Task: estimate the G0W0 from r2SCAN result for GaAl(H2S)BrCl5·H2O (space group No. 1) (gap: G0W0).
Answer: theoretical Eg^dir (G0W0, no excitonic effects) 7.19 eV